LiPdGa in F-43m by r²SCAN, for the best-conducting or the mean polarisation => lowest plasmon energy ħω_p (highest-conductivity or averaged polarization) 8.03 eV
BaZn2Ge2 in I4/mmm by r²SCAN, for the best-conducting or the mean polarisation => lowest plasmon energy ħω_p (highest-conductivity or averaged polarization) 12.73 eV
BaCoRuP₂ in I4̄m2, tetragonal by r²SCAN+rVV10, for the best-conducting or the mean polarisation => lowest plasmon energy ħω_p (highest-conductivity or averaged polarization) 13.30 eV
CaPdIn in P6̄2m, hexagonal by r²SCAN, for the best-conducting or the mean polarisation => lowest plasmon energy ħω_p (highest-conductivity or averaged polarization) 10.96 eV
CaNiSi in Pnma, orthorhombic by r²SCAN, for the best-conducting or the mean polarisation => lowest plasmon energy ħω_p (highest-conductivity or averaged polarization) 15.12 eV
YCu₅Al₇ in Imm2, orthorhombic by r²SCAN, for the best-conducting or the mean polarisation => lowest plasmon energy ħω_p (highest-conductivity or averaged polarization) 16.30 eV
Zr5Pb3Sb in P63/mcm by r²SCAN, for the best-conducting or the mean polarisation (remark: above a zero of ε1 at 0.65 eV that is too damped to count) => lowest plasmon energy ħω_p (highest-conductivity or averaged polarization) 15.96 eV
ScCo₂Ge₂ in I4/mmm, tetragonal by r²SCAN, for the best-conducting or the mean polarisation (remark: above a zero of ε1 at 1.06 eV that is too damped to count) => lowest plasmon energy ħω_p (highest-conductivity or averaged polarization) 17.82 eV
fluorite-type AuGa₂ by r²SCAN, for the best-conducting or the mean polarisation => lowest plasmon energy ħω_p (highest-conductivity or averaged polarization) 14.73 eV
BaPb3Sn2 in P-3m1, wavelength: 689, thickness: 10 by r²SCAN, for the best-conducting or the mean polarisation => lowest plasmon energy ħω_p (highest-conductivity or averaged polarization) 11.33 eV
BaMg₃Te in P6̄m2, hexagonal, wavelength: 532, thickness: 10 by PBEsol, for the best-conducting or the mean polarisation => lowest plasmon energy ħω_p (highest-conductivity or averaged polarization) 10.19 eV
CsY₄Se₅ in P6̄m2, hexagonal by r²SCAN+rVV10, for the best-conducting or the mean polarisation (remark: above a zero of ε1 at 0.43 eV that is too damped to count) => lowest plasmon energy ħω_p (highest-conductivity or averaged polarization) 2.23 eV
RbRh₂P₂ in I4/mmm, tetragonal by r²SCAN, for the best-conducting or the mean polarisation => lowest plasmon energy ħω_p (highest-conductivity or averaged polarization) 13.79 eV
YNi₂Zn in Fm3̄m, cubic by r²SCAN, for the best-conducting or the mean polarisation => lowest plasmon energy ħω_p (highest-conductivity or averaged polarization) 14.06 eV
Na₃SrNiGe in P4/nmm, tetragonal by r²SCAN, for the best-conducting or the mean polarisation => lowest plasmon energy ħω_p (highest-conductivity or averaged polarization) 5.56 eV
Hg2Cd in I4/mmm, wavelength: 633, thickness: 10 by r²SCAN, for the best-conducting or the mean polarisation => lowest plasmon energy ħω_p (highest-conductivity or averaged polarization) 6.74 eV
LiZnIn in Pnma by r²SCAN, for the best-conducting or the mean polarisation => lowest plasmon energy ħω_p (highest-conductivity or averaged polarization) 11.54 eV
Sr₂C₇P in P1̄, triclinic, wavelength: 633, thickness: 10 by r²SCAN, for the best-conducting or the mean polarisation => lowest plasmon energy ħω_p (highest-conductivity or averaged polarization) 1.73 eV
TaNbS₄ in P3̄m1, trigonal by r²SCAN, for the best-conducting or the mean polarisation (remark: above a zero of ε1 at 2.61 eV that is too damped to count) => lowest plasmon energy ħω_p (highest-conductivity or averaged polarization) 21.21 eV
SrSn₃Sb₄ in Pm3̄m, cubic, wavelength: 633, thickness: 10 by PBE, for the best-conducting or the mean polarisation => lowest plasmon energy ħω_p (highest-conductivity or averaged polarization) 13.90 eV
Na₅Li₂Hg in Pmma, orthorhombic by r²SCAN, for the best-conducting or the mean polarisation => lowest plasmon energy ħω_p (highest-conductivity or averaged polarization) 6.86 eV
ScTiN₂ in Fd3̄m, cubic by r²SCAN, for the best-conducting or the mean polarisation => lowest plasmon energy ħω_p (highest-conductivity or averaged polarization) 1.90 eV
CaMg₂Cd₂ in P4/mbm, tetragonal, wavelength: 633, thickness: 10 by PBE, for the best-conducting or the mean polarisation => lowest plasmon energy ħω_p (highest-conductivity or averaged polarization) 8.72 eV
Cs4PtAu3 in P2/m by r²SCAN+rVV10, for the best-conducting or the mean polarisation => lowest plasmon energy ħω_p (highest-conductivity or averaged polarization) 5.83 eV